Calculated properties

| Formula | Space group | Case | experiment | Method | Strong-absorption edge at α = 10 × 10⁴ cm⁻¹ [eV] | Spectral reflectance at 589 nm [%] | RI at 589 nm | Optical constant k at λ = 589 nm | RI at 193 nm | Optical constant k at λ = 193 nm |
|---|---|---|---|---|---|---|---|---|---|---|
| MgZn5S6 | C222 | -1% strain applied along the [001] axis | - | evGW0@PBEsol | 5.005 | 15.11 | 2.272 | 0.000 | 2.980 | 0.845 |
| C5N4 | R3c | - | - | HSE06+D3 | 7.919 | 5.491 | 1.612 | 0.000 | 1.891 | 0.000 |
| germanium-III | - | - | Ge (amorphous): refractive index 4 (long-wavelength limit) | mBJ | 1.428 | 59.47 | 6.263 | 3.011 | 0.888 | 2.535 |
| CSe | Pnma | pressure: 0.5 GPa | - | r²SCAN+D3(BJ) | 2.687 | 20.04 | 2.621 | 0.000 | 0.862 | 0.575 |
| CdGaSiN3 | Cc | on the lattice of ZnGaSiN3 | - | DFT (r2SCAN) | 4.390 | 15.26 | 2.282 | 0.000 | 2.634 | 0.805 |
| HfO2 | Pa-3 | - | HfO2 (phase not stated): refractive index 1.95 (infrared) | GW (G₀W₀@PBEsol) | 6.451 | 12.86 | 2.118 | 0.000 | 3.165 | 0.105 |
| Mg3Al2P4 | C2/c | pressure: 6 GPa | - | DD-PBE0 | 3.260 | 27.55 | 3.210 | 0.001 | 1.885 | 2.982 |
| La4TiZrO10 | Amm2 | - | - | DFT (r2SCAN) | 3.854 | 12.84 | 2.116 | 0.000 | 2.320 | 1.142 |
| LiIrF6 | R-3m | - | - | DFT (r2SCAN) | 2.840 | 11.23 | 2.008 | 0.000 | 2.226 | 0.262 |
| SrCuSeF | P4/nmm | under biaxial strain of +0.75% in the (001) plane | - | MS2 | 2.768 | 21.91 | 2.750 | 0.152 | 2.447 | 1.946 |
| Pb3Cl2Br4 | P-3m1 | fixed Sn3Cl2Br4 cell | - | r²SCAN+rVV10 | 4.014 | 16.23 | 2.349 | 0.000 | 1.539 | 2.181 |
| YLuC3N6 | R3 | - | - | DD-RSH-CAM | 6.215 | 8.788 | 1.843 | 0.000 | 2.744 | 0.497 |